DFT results

Within r2SCAN molecular dynamics, the recoil ejection of HfF from the surface of amorphous HfO2 with 6.7 OH per nm², then modified (OH replaced by F: 0.8 per nm²) (individual trajectory after a 15.4 eV surface-normal kick toward the vacuum on HfF as a whole, linked to the slab by 6 Hf–O bonds, its Hf located 1.67 Å below the uppermost atom, 1.19 nm² cell at 0 K) (remark: may be off, as the trajectory didn't conserve energy well; the fragment may still share charge with the slab where its flight was stopped; a learned potential made the glass) is found to have a HfF displacement along the outward normal at t = 137.63 fs of 3.50 angstrom, a HfF displacement along the outward normal at t = 170.62 fs of 4.00 angstrom, a HfF displacement along the outward normal at t = 200.13 fs of 4.51 angstrom, a HfF displacement along the outward normal at t = 228.26 fs of 5.02 angstrom and a HfF displacement along the outward normal at t = 258.12 fs of 5.50 angstrom.